DFT results

PBEsol+DMFT predicts that the point defect P_Fe⁰ in Fe2P-type MnFeP (cell size N_atoms = 27) has a largest long-lived d-shell local moment in the paramagnetic state of 2.809 Bohr magnetons and a largest instantaneous d-shell magnetic moment of 3.132 Bohr magnetons.
DFT-HSE06 gives a (0001)-oriented surface of Ca3 In1 N3 in P6_3/m (7.5 Å thin film) a calculated electronic band gap of 1.74 eV.
DFT-r2SCAN gives the (100) surface of PtPd2Ag6 in C2/m (12.7 Å film) a N(E) within ~0.2 eV of E_F of 0.295 states/eV per atom.
r2SCAN+D3(BJ) predicts that the point defect Va_Ta⁰ (next to 5 Ta and 3 W) in Mo1 Ta3 W2 in Pm (36-atom supercell, elemental reference states) has a formation energy E_f of 3.97 eV.
DFT-HSE06 gives the (11-20) surface of CoCu5Sn6 in R-3 (7.0 Å film) a work function Φ of 4.19 eV.
DFT-HSE06 predicts that the (010) surface of AgCdGaTe3 in Cm (4.4 Å film) has a ⟨d_NN⟩ of 2.620 Å, a slab thickness between the outermost nuclei of 2.922 Å and a smallest interatomic separation of 2.538 Å.
PET-MAD-S 1.6 (machine-learned potential) gives Pt2 Ru5 in Immm a formation energy from the elements of 0.05 eV atom⁻¹.
r2SCAN+D3(BJ) gives Rh substituting for Ta (site 1 of 2) in 6R-TaSe2 in R3m (1 in 8) a ΔE_sub of 1.04 eV.
WC predicts that a neutral Ga vacancy (next to 4 P) in Ga2Al2NP3 in P1 (32-atom cell, from the pure elements) (remark: doubtful: it includes the strain energy of another functional's geometry) has a formation energy E_f of 3.46 eV.
HSE06+D3 predicts that a 2D slab of 4H-AgI in P6_3mc (1-layer slab) has a conduction-band effective mass of 0.36 m0.
DD-RSH-CAM predicts that Al1 Ga4 In1 Sb6 in P2 has a calculated widest DOS gap near the Fermi level E_F of 0.741 eV and a calculated gap between the highest occupied and lowest unoccupied levels of 0.741 eV.
DFT-PBEsol gives La3 N1 O1 S2 in C2/m (remark: doubtful) a harmonic mean of the directional hole effective masses of 2.739 m0.
PET-OMat-S (machine-learned potential) gives Al1 Ru2 W1 in P4/mmm an incompressibility of 250 GPa.
DFT-HSE06 gives a (100)-oriented surface of In1 Pd2 Y2 in P4/mbm (7.7 Å thin film) a N(E) within ~0.2 eV of E_F of 0.505 states/eV per atom.
HSE03 gives the point defect Sr_i⁰ in As1 Ge1 Ru2 Sr1 in I4mm (cell size N_atoms = 25) a N(E) within ~0.4 eV of E_F of 0.322 states/eV per atom.
HSE06+D3 predicts that a 2D slab of Br1 Ga1 S1 in Pmn2_1 (number of layers: 2) has an ionization potential (IP) of 7.48 eV.
r2SCAN+D4 gives the point defect Va_Al⁰ (site 3 of 3) in Al3 As1 In1 P3 in Pmm2 (cell size N_atoms = 32) (remark: doubtful: the moment doesn't fit the electron count, so bands are partly filled on this k-mesh) a total magnetization of the cell of 1.667 Bohr magnetons and a maximum atom-resolved spin moment of 0.378 Bohr magnetons.
mTASK predicts that a (010)-oriented surface of Mg3 S5 Se1 Zn3 in Cm (11.8 Å thin film) has an ionization potential (IP) of 6.35 eV.
PBEsol+DMFT gives Cr1 N3 Ti1 W1 in P3m1 a largest long-lived d-shell local moment in the paramagnetic state of 0.839 Bohr magnetons and a largest instantaneous d-shell magnetic moment of 2.089 Bohr magnetons.
DFT-PBEsol gives the point defect Ge_Sn (site 2 of 2) in Nb1 Pd12 Sn3 in P4/mmm (1 in every 6 substituted) a ΔE_sub of 0.60 eV.
optPBE-vdW predicts that Hf1 In1 Mn4 in F-43m has a N(E) within ~0.4 eV of E_F of 1.547 states/eV per atom, a degree of spin polarisation around E_F of -5.30 % and a maximum atom-resolved spin moment of 2.198 Bohr magnetons.
DFT-r2SCAN gives the point defect Y_Nb in Al1 Nb1 O6 Sr2 in Fm-3m (1 in every 4 substituted) a maximum atom-resolved spin moment of 0.167 Bohr magnetons.
HSE12s predicts that a neutral Pt vacancy in HfFe4Pt in F-43m (24-atom cell) has a N(E) within ~0.4 eV of E_F of 0.386 states/eV per atom, a degree of spin polarisation around E_F of -19.63 % and a maximum atom-resolved spin moment of 3.317 Bohr magnetons.
DFT-r2SCAN gives a (101)-oriented surface of La1 O4 Ta1 in I4_1/a (14.6 Å thin film) a ⟨d_NN⟩ of 1.964 Å, a slab thickness between the outermost nuclei of 13.69 Å and a smallest interatomic separation of 1.842 Å.
DFT-r2SCAN predicts that the point defect O_i⁰ in Ag1 F6 Fr2 K1 in Fm-3m (30-atom supercell, elemental reference states) has a formation energy E_f of 3.74 eV.
r2SCAN+rVV10 gives Al2 B2 Co1 Mn2 in Cmmm (remark: doubtful: it includes the strain energy of another functional's geometry) a formation energy from the elements of -0.45 eV atom⁻¹.
DFT-PBEsol predicts that Cu substituting for Sn (4-fold site) in Mg3CdSn2O6 in Pm (1 in 4) (remark: doubtful) has a calculated widest DOS gap near the Fermi level E_F of 0.399 eV.
DFT-HSE06 gives La1 O8 Sc2 Y1 in Cm (remark: doubtful: it includes the strain energy of another functional's geometry) a mixing energy relative to YScO4 and LaScO4 in the Cm structure of 12.85 meV/atom.
DFT-r2SCAN gives a (001)-oriented surface of A15 Mo (3.1 Å thin film) a N(E) within ~0.2 eV of E_F of 0.920 states/eV per atom.
DFT-HSE06 predicts that the (11-20) surface of NaAcPo2 in R-3m (9.6 Å film) has an electron affinity χ of 2.79 eV.
DFT-r2SCAN gives the point defect Al_As (4-fold site) in As3 Mg1 Rh4 Sr2 in C222 (1 in every 9 substituted) a ΔE_sub of 0.41 eV.
DFT-r2SCAN predicts that a neutral Sc-on-Mo antisite in ScMo2Fe9 in R-3m (36-atom cell) (remark: doubtful: a reported test of magnetic order or of stability may not show what is said of it) has a total magnetization of the cell of 53.42 Bohr magnetons.